Simulation summary

When an O atom (bonded to 1 In, 1 Ga and 2 Zn; 2.83 Å from the defect) at an O vacancy (charge +2; the missing O was bonded to 1 In, 2 Ga and 1 Zn; nearest metals Ga at 1.9 Å, Ga at 2.0 Å, Zn at 2.1 Å, In at 2.5 Å and Zn at 3.7 Å) in amorphous InGaZnO4 of low density (5.24 g/cm³) is calculated with HSE06 on r2SCAN geometries (remark: such values missed their lab check; a learned potential made the glass; includes a lasting rearrangement of the glass), the ¹⁷O quadrupole coupling constant (C_Q) is -3.76 MHz.